{"formula": "Re(0001) + 8.6 O nm⁻² (terrace)", "case": "etch step *ReO + *O → ReO2(g) (the Re is an adatom, and takes O from the terrace), 1.05 nm² supercell", "xc": "RPBE//r2SCAN+rVV10", "remark": "not checked against measurements; the open-shell product is less sure", "reaction energy to the separated products [eV]": 3.71, "desorption energy of the gaseous product from its lowest adsorbed form found [eV]": 4.00}
{"formula": "AlCl₃ on NH-terminated TiN(111), with 1 ML NH in the next-layer N sites", "case": "molecular adsorption, coverage 1.08 nm⁻²", "xc": "r2SCAN+rVV10", "remark": "not checked against measurements; an idealized termination; counts from the monomer, though the vapour can be largely dimers; a bond of the surface opens", "E_slab+ads − E_slab − E_ads,free [eV]": -2.37}
{"formula": "hydroxylated monoclinic HfO2(-111), with 2.3 terminal OH and 2.3 bridging OH per nm²", "case": "surface Hf atom (bonded to 6 O, and to C of the adsorbate; 1.6 Å below the adsorbate-free surface's top heavy atom) beside intact adsorbed pyrrole, coverage 0.76 per nm²", "xc": "r2SCAN+rVV10", "d_min(Hf–O) [Å]": 2.05, "d_max(Hf–O) [Å]": 2.20, "Hf–C(ads) bond length [Å]": 2.74}
{"formula": "(0001) face of ruthenium with 25% of its hcp hollows filled by oxygen in a 2×2 superstructure", "case": "C atom (in C10H9Ru; bonded to H, 2 C and Ru, and to Ru of the surface) of the adsorbed product of the step RuCp2 → C10H9Ru* + H* (RuCp2 dissociates at a C-H bond of a ring), adsorbed at a surface density of 0.99 × 10¹⁴ per cm²", "xc": "r2SCAN ΔSCF on r2SCAN+rVV10 geometries", "remark": "not checked against measurements; the product may have lower forms", "C 1s core-level shift relative to C bonded to H, 2 C and Ru in gas-phase RuCp2 (adsorbate-free surface's work function added) [eV]": -0.54, "initial-state part of the C 1s shift (relative to C bonded to H, 2 C and Ru in gaseous RuCp2, after adding the adsorbate-free surface's work function) [eV]": 1.71, "final-state (screening) part of the C 1s shift (relative to C bonded to H, 2 C and Ru in gaseous RuCp2, after adding the adsorbate-free surface's work function) [eV]": -2.25}
{"formula": "OH-terminated α-cristobalite SiO₂(101) bearing 4.9 single Si–OH groups per square nanometer", "case": "Ge atom (in Cl3GeH2HfO3; bonded to 3 O, and to O of the surface) of the adsorbed product of the step Ge-O-H* + HfCl4 → Ge-O-HfCl3* + HCl (earlier: GeCl4 binds at O-H and loses Cl as HCl, then H2O replaces the grafted group's Cl with OH, releasing HCl (three times)), adsorbed at a surface density of 0.61 × 10¹⁴ per cm²", "xc": "PBEsol ΔSCF on r2SCAN+rVV10 geometries", "remark": "its lab check passed, but had no case like this; a 3p hole stands in for the 3d one; the product may have lower forms", "Ge 3d5/2 core-level binding energy (CLBE, from the surface's pre-adsorption vacuum level, aligned to one measured peak) [eV]": 37.68}
{"formula": "the 180° domain wall on (21-30) in wurtzite ZnSe", "case": "an IDB* with a kink every 2½ cells, whose step moves those kinks", "xc": "HSE06 on r2SCAN+rVV10 geometries", "remark": "not checked against measurements", "σ_DW [mJ/m²]": 141, "Peierls barrier of the domain wall per unit area [mJ/m²]": 78.2}
{"formula": "theta-aluminum(III) oxide", "sg": "C2/m", "case": "F_O-N_O complex, lowest-energy structure taken separately for each charge", "xc": "DD-r2SCAN", "remark": "its two charges lie on unlike sites or axes; not checked against measurements", "(+/0) thermodynamic transition level above the valence band edge [eV]": 3.14, "∂(ε(+1/0) − E_VBM)/∂P [meV/GPa]": 1, "d[E_C − ε(+1/0)]/dP [meV/GPa]": 44}
{"formula": "a-InGaZnO (In:Ga:Zn = 1:2:1) with one O atom replaced by F", "case": "at an O site originally bonded to Ga at 1.83 Å, Zn at 1.91 Å, Ga at 1.97 Å, Fermi level at the conduction band minimum, against ½F2 and ½O2", "xc": "r²SCAN", "remark": "a learned potential made the glass; not checked against measurements; one site in one model; may include the glass's own relaxation; the ion has left its site, so it's more like an interstitial near a neutral vacancy", "formation energy in charge state -1 [eV]": 0.48}
{"formula": "Al(CH₃CH(CH₂)CH₃)2 + TiBr₄ → Al(CH₃CH(CH₂)CH₃)2Br + TiBr₃ (all species adsorbed, γ-TiAl(110), Al termination)", "xc": "rev-vdW-DF2", "remark": "this method missed its lab check; the program warned about an electronic state; close to its periodic image, so may depend on the cell's size; a lower minimum lies just before the saddle", "activation barrier from reactants adsorbed at infinite separation [eV]": 0.25}
{"formula": "diamond cubic elemental silicon", "sg": "Fd-3m", "case": "B_Si-Coᵢ complex, charge 0, spin 1, about C3v symmetry, nucleus: Si with 1 B at 2.09 Å and 3 Si at 2.39 Å, 4.26 Å from the atom with the most spin", "xc": "HSE", "net unpaired spin inside the atomic Voronoi polyhedron [electrons]": -0.002, "site-projected net spin of s character (PAW sphere) [electrons]": -0.001, "local p-channel spin population (PAW-sphere projection) [electrons]": -0.002, "d-orbital spin population in the atom's PAW sphere [electrons]": 0.001}
{"formula": "[Al(H₂O)₆]^3+ + C₂H₃O₂^- <=> [Al(C₂H₃O₂)(H₂O)₅]^2+ + H₂O (aqueous)", "case": "ligand, in any protonation state: acetate", "xc": "r2SCAN-D4/SMD//B3LYP-D4 with 12 explicit outer waters", "remark": "the same calculation in ωB97M-V/SMD missed its lab check; the method's mean absolute error on like measurements is 1.9 log units", "decadic logarithm of the complexation constant at 25 °C": 3.5}
{"formula": "zinc-blende gallium monoarsenide", "sg": "F-43m", "case": "Wᵢ center, 1 × 10²⁰ neutral defects per cubic centimeter", "xc": "HSE06 (partly with r2SCAN force constants) + T-matrix and Boltzmann transport", "remark": "the same calculation in r2SCAN missed its lab check; from a small supercell, whose images affect the defect strongly", "reduction in lattice thermal conductivity at 300 K [%]": 59, "defect-induced thermal resistivity at 300 K [m K/kW]": 31}